Simulation summary

Within optB88-vdW, a neutral oxygen interstitial defect in SnGeSi (P3m1) (24-atom supercell) (remark: doubtful) is found to have a density of states within about 0.4 eV of the Fermi energy of 0.063 states/eV per atom.

Within r2SCAN, NiCuS$_2$ (P3m1) is found to have a density of states within about 0.4 eV of the Fermi energy of 0.474 states/eV per atom.

Gallium on the cobalt site in Ni$_3$PtCo$_2$Fe$_2$ (P4mm) (1/8 substitution) was studied in PBE, where its density of states within about 0.4 eV of the Fermi energy equals 0.854 states/eV per atom, its spin polarization near E$_F$ equals -51.03 %, its total magnetization of the cell equals 42.59 μB and its max. atomic spin moment m$_s$ equals 2.923 μB.

yttrium nickel borocarbide (YNi$_2$B$_2$C) (I4/mmm) was studied in r2SCAN, where its density of states within about 0.4 eV of the Fermi energy equals 0.393 states/eV per atom.

Within PBEsol, a neutral cobalt monovacancy in Co$_2$Hf (Fd$\bar{3}$m) (24-atom supercell) is found to have a density of states within about 0.4 eV of the Fermi energy of 1.295 states/eV per atom, a spin polarization near E$_F$ of -15.71 %, a total magnetization of the cell of 4.933 μB and a max. atomic spin moment m$_s$ of 0.419 μB.

Pt$_2$PdTiSi$_3$Ge (Pm) was studied in r2SCAN, where its density of states within about 0.4 eV of the Fermi energy equals 0.425 states/eV per atom.

Within r2SCAN, Ni$_3$CoSi$_8$ (Pmmm) is found to have a density of states within about 0.4 eV of the Fermi energy of 0.169 states/eV per atom.

Within revTPSS, Al$_3$Ga$_3$Pt$_4$La$_2$ (P6/mmm) is found to have a density of states within about 0.4 eV of the Fermi energy of 0.408 states/eV per atom.

Within LAK, arsenic on the germanium site (site 2 of 6) in ordered Sn$_{0.25}$Si$_{0.25}$Ge$_{0.5}$ (Pm) (with 16.7% arsenic) is found to have a density of states within about 0.4 eV of the Fermi energy of 0.180 states/eV per atom.

Cobalt on the nickel site (site 1 of 5) in Ni$_8$PtFe$_3$ (Pmmm) (with 12.5% cobalt) was studied in LDA (VWN), where its density of states within about 0.4 eV of the Fermi energy equals 0.915 states/eV per atom, its spin polarization near E$_F$ equals -47.98 %, its total magnetization of the cell equals 14.43 μB and its max. atomic spin moment m$_s$ equals 2.813 μB.

Within r2SCAN, a neutral tellurium monovacancy in silver aluminum telluride (AgAlTe$_2$) (R$\bar{3}$m) (52-atom supercell) (remark: doubtful) is found to have a density of states within about 0.4 eV of the Fermi energy of 0.163 states/eV per atom.

Within rev-vdW-DF2, ZrTiS$_2$Se$_2$ (P$\bar{3}$m1) is found to have a density of states within about 0.4 eV of the Fermi energy of 0.357 states/eV per atom.